compound; space group; system; theory; remark; result
monoclinic hafnium oxide; P21/c, No. 14; tungsten substitutional on hafnium neighboring a tin substitutional on hafnium (WHf–SnHf), charge -1, spin 1/2, about C1 symmetry, nucleus: Hf with 7 O at 2.05 to 2.24 Å, 3.4 Å from the atom with the most spin; PBEsol on HSE06 geometries; "this charge is never the stable one; may be spin-contaminated"; net spin on the atom (in its Voronoi cell) 0.006 electrons
zincite (zinc oxide); -; nitrogen substitutional on oxygen neighboring a copper substitutional on zinc (NO–CuZn), charge -1, spin 1/2, about C3v symmetry, nucleus: Cu with 1 N at 1.87 Å and 3 O at 2.04 Å, part of the defect and with the most spin; PBEsol on HSE06 geometries; not checked against measurements; quadrupole coupling eQVzz/h of ⁶³Cu -79.3 MHz
amorphous In-Zn oxide (In:Zn = 1:3); -; "Zn atom (bonded to 4 O; 2.50 Å from the defect) at an O vacancy (charge +2; the missing O was bonded to 2 In and 2 Zn; nearest metals Zn at 2.1 Å, Zn at 2.5 Å, In at 2.5 Å, Zn at 2.9 Å and In at 2.9 Å)"; HSE06 on r2SCAN geometries; "such values missed their lab check; a learned potential made the glass; includes a lasting rearrangement of the glass"; quadrupole coupling C_Q of ⁶⁷Zn 38.1 MHz
gaseous AsFBr; -; name: bromofluoroarsenic; binary-encounter-Bethe (BEB) theory on G0W0 levels//ωB97X-D3(BJ); this method missed its lab check; peak total electron-impact ionization cross section 8.85 Å²
extra Be atom in organosilicate glass (SiCOH), CH2 bridge fraction 25%; -; q = +2, ensemble mean over amorphous models, lowest-energy site in each; r²SCAN; "this method missed its lab check; the glass is a bond-switching model"; distance from Be to its nearest atom 1.61 Å
rutile titanium dioxide; P42/mnm, No. 136; cobalt substitutional on titanium (CoTi), net spin moment: 2 μB for charge +1, 1 μB for charge 0; HSE; "one charge is never the lowest (negative U); the same atoms are lower as another defect; depends on the cell's size; the host also self-traps holes; such energies were too low in their lab check"; vertical photoionization energy (hole release from charge +1) 1.65 eV
1,3-dimethylimidazol-2-ylidene adsorbed on TiN(111), with a full layer of O in the places of the next N, and H on one O in three; -; coverage 1.08 per nm², reacted: C5H9N2 (with H from the surface, unbound); rev-vdW-DF2; an idealized termination; shortest bond from adsorbate C to surface H 1.08 Å
the Σ9 (110)/(-7-78)[1-10] asymmetric tilt grain boundary in bcc Ta; -; -; LAK + Landauer transport; "the same calculation in r2SCAN missed its lab check; may depend on the cell's size"; "specific resistance 1.29 fΩ m²; mean electron reflection probability (incident from the (110) grain) 67.7 %; mean electron reflection probability (incident from the (-7-78) grain) 67.8 %; Landauer conductance per area 0.5257 ×10¹⁵ S/m²"
an extra Rh atom in amorphous SiO2 with one OH group to six Si; -; Fermi level at mid-gap; r²SCAN; "not checked against measurements; the glass is a bond-switching model"; most stable charge state 1 e
Si40O40N18C10H14 model of amorphous SiOCN with 11 at.% hydrogen; -; reaction Si-C + H2S → Si-SH + H-C of one molecule with one Si-C bond, 1.88 Å bond taken as typical, attacked Si (2 O, 1 N, 1 C), leaving C (4 Si, at 105°, 111° and 122° to the bond); rev-vdW-DF2 on r2SCAN+rVV10 geometries; "not checked against measurements; the glass is a bond-switching model"; energy of the molecule beside the bond before it reacts (relative to the free gas and the empty glass) -0.37 eV
short-circuited TiN(111)/ZrO2(001)/TiN(111) capacitor with a polar Pca2_1 film and Ti-terminated electrodes; -; 8 cation planes thick, rock-salt TiN strained to fit the film, abrupt single-domain model, polarization counted from cubic fluorite, with 1/2 O removed for each outermost cation at its top interface, polarized away from the top interface; TASK on r2SCAN+rVV10 geometries; not checked against measurements; out-of-plane electric field in the film (negative if it opposes the polarization) -1.9 MV/cm
polar Pca2₁ HfO2 with cation-site fractions of 6.25% Sr and 6.25% W; -; unstressed, one Hf28Sr2W2O64 special quasi-random structure, single-domain, long axis labelled 1, positive 3 along the polarization relative to the fluorite parent phase; HSE; not checked against measurements; "elastic constant C44 87 GPa; elastic constant C55 71 GPa; elastic constant C66 111 GPa"
non-crystalline HfOF2; -; reaction Hf* + 4 F* + 3 HCOOH(g) → Hf vacancy + HfF(HCOO)3(g) + 3 HF(g) at a top Hf atom (originally bonded to 6 F), 1.39 nm² surface cell; ωB97M-V//r2SCAN+rVV10; "r2SCAN+rVV10 missed its lab check on which materials etch; one site of one small amorphous model"; overall reaction energy per atom removed 3.36 eV
Si(100)-(2×1), with one H on each dimer atom, then modified (added HCl: 5.1 per nm²); -; recoil ejection of Cl from the surface, kick along the outward normal to the Cl atom, which has 1 Cl-Si bond to the surface and is outermost, 1.18 nm² cell at 0 K, one trajectory after a recoil of 4.585 eV, the departing fragment being the kicked atoms with any ligands that hung on them, less any that have broken away; r2SCAN molecular dynamics; -; "force pulling the departing fragment back (at 10.37 fs) 1.92 eV/Å; force pulling the departing fragment back (at 22.62 fs) 2.45 eV/Å; force pulling the departing fragment back (at 38.02 fs) 2.63 eV/Å; force pulling the departing fragment back (at 60.02 fs) 2.66 eV/Å; force pulling the departing fragment back (at 123.82 fs) 1.55 eV/Å; force pulling the departing fragment back (at 233.82 fs) -0.05 eV/Å"
antimony telluride; -; recoiling Te atom, tetradymite, 140-atom cell, T = 0 K, lattice relaxed with r2SCAN+rVV10, knock-on atom with 3 Sb neighbours, launched along [0.93 -1 0.07 0.06], 19° from pointing straight at a bonded neighbour, 1.0 Å miss distance from the Sb atom 2.8 Å ahead, one MD trajectory, recoil energy 18.8 eV; PBEsol on r2SCAN geometries; not checked against measurements; energy stored in the relaxed damage 2.86 eV
reaction HfCp2(NH)Cl* → HfCp2NCl* + H* on Hf/N-terminated HfN(100); -; -; harmonic transition-state theory on optB88-vdW//rev-vdW-DF2; "the same calculation in rev-vdW-DF2 missed its lab check on barriers; the barrier may be too low, as DFT didn't follow the whole path; the barrier may be far too high, as the path may not begin at the reactant's lowest pose"; "log10 of the forward rate constant in s⁻¹ (200 °C) -3.9; log10 of the forward rate constant in s⁻¹ (300 °C) -0.9; log10 of the forward rate constant in s⁻¹ (400 °C) 1.1; log10 of the backward rate constant in s⁻¹ (300 °C, per site at unit coverages) -1.6"